A hydroxyl's O at interstitial H (charge +1) in amorphous indium gallium zinc oxide with an atomic ratio of In:Ga:Zn = 5:1:3 was studied in HSE06 ΔSCF on r2SCAN geometries (remark: a learned potential made the glass; without the cell's charged background, about 0.2 eV higher per unit of positive charge; some sites aren't minima in HSE06; some sites include a lasting rearrangement of the glass), where its O 1s core-level shift (CLS) averaged over 16 sites and referenced to the mean O binding energy in the defect-free film equals 1.43 eV, its minimum ΔEB(O 1s) over 16 sites, referenced to the mean for O in the defect-free film equals 0.68 eV, its O 1s core-level binding energy shift relative to the O average in the defect-free film (maximum over 16 sites) equals 2.08 eV, its ΔBE(O 1s) vs. the defect-free film's O mean, avg. of the 6 sites bonded to 2 In + 1 Zn equals 1.42 eV and its O 1s ⟨ΔEb⟩ over the 5 sites with bonds to 3 In (zero at the mean O binding energy of the film without defects) equals 1.41 eV.
An O atom (bonded to 3 Al at 1.77 to 1.93 Å; 3.1 Å from the defect's centre; 3.2 Å into the amorphous Al2O3 from the interface) at an O vacancy with added F (charge +1; 0.9 Å into the amorphous Al2O3 from the interface) in a stack of a-Al2O3/β-Ga2O3(-201) was studied in PBEsol ΔSCF on HSE06 geometries (remark: atoms' shifts narrowly missed their lab check; one small model of the interface; the glass has partly ordered; includes this model's interface dipole), where its core-level O 1s binding-energy shift (relative to the mean line inside the β-Ga2O3 without the defect) equals 0.55 eV, its initial-state part of the O 1s shift (relative to the mean line inside the β-Ga2O3 without the defect) equals -0.28 eV and its final-state (screening) part of the O 1s shift (relative to the mean line inside the β-Ga2O3 without the defect) equals 0.83 eV.
Within PBEsol ΔSCF on r2SCAN geometries, titanium at the hafnium position in HfO4Zr (Pc, monoclinic) (polar orthorhombic phase, Hf and Zr in alternate (001) planes, charge 0, atom: O with 1 Hf at 2.08 Å, 2 Zr at 2.09 to 2.21 Å and 1 Ti at 2.41 Å, 2.4 Å from the defect) (remark: such values missed their lab check) is found to have an O 1s core-level shift relative to the same site in the perfect crystal of -0.32 eV and an O 1s core-level shift with respect to the site-averaged pristine bulk value of -0.09 eV.
Within HSE06 ΔSCF on r2SCAN geometries, Ga on Al's site next to O on N's site in wurtzite AlN (P63mc) (charge -1, atom: O with 3 Al at 1.76 to 1.83 Å, part of the defect) (remark: such values missed their lab check) is found to have an O 1s BE shift referenced to the oxygen-on-nitrogen defect with charge +1 of -3.29 eV.
Within HSE06 ΔSCF on r2SCAN geometries, the hydrogen–indium complex (H(i)–In(Hf)) in monoclinic HfO2 (charge 0, atom: O with 1 H at 0.98 Å, 2 Hf at 2.16 to 2.25 Å and 1 In at 2.22 Å, 1.0 Å from the defect) (remark: such values missed their lab check) is found to have an O 1s core-level shift relative to the same site in the perfect crystal of 2.22 eV and an O 1s core-level shift with respect to the site-averaged pristine bulk value of 1.96 eV.
Within r2SCAN ΔSCF, the hydrogen–magnesium complex (H(i)–Mg(Si)) in α-quartz O2Si (charge -1, atom: O with 1 Si at 1.56 Å and 1 Mg at 1.84 Å, 1.8 Å from the defect) (remark: such values missed their lab check) is found to have a binding-energy shift of the O 1s photoemission peak from its position in the defect-free material of -3.26 eV, an O 1s initial-state CLS vs. defect-free bulk of -3.02 eV and a final-state term of the O 1s CLS (referenced to the defect-free bulk) of -0.24 eV.
Within r2SCAN ΔSCF, an O atom (bonded to 3 Al at 1.76 to 1.87 Å; 2.7 Å from the defect's centre; 3.7 Å into the amorphous Al2O3 from the electrode's outer plane) at an O vacancy (1.2 Å outside the electrode's outer plane) in a stack of Mo(110)/a-Al2O3/Mo(110) stack with 6.2 extra O atoms per nm² (remark: atoms' shifts narrowly missed their lab check; one small model of the interface; the stack has a lower, rebuilt form; the shift's zero is unsure by a few tenths of an eV) is found to have an O 1s CLS vs. the mean BE 3–5.5 Å from the metal in defect-free a-Al2O3 of -0.32 eV.
An O atom (neighbours Zn at 1.87 Å (which has 4 O), Zn at 1.91 Å (4 O), In at 2.00 Å (5 O)) in amorphous In-Zn mixed oxide with a molar In-to-Zn ratio of 1:1 (melt-quench model no. 1, without defects) was studied in HSE06 ΔSCF on r2SCAN geometries (remark: not checked against measurements; a learned potential made the glass), where its core-electron binding energy shift ΔCEBE of O 1s from the O mean in the defect-free film equals -0.19 eV.